Simulation summary

vdW-DF2 gives L12 Cu<sub>3</sub>Au (space group No. 221) a calculated bandgap energy of 0.00 eV. Experimentally, it has a band gap of 0 eV (a metal, no gap).

DFT (PBE) predicts that rock-salt ZnO (space group Fm-3m) has an E − E<sub>WZ</sub> of 144.8 meV atom⁻¹.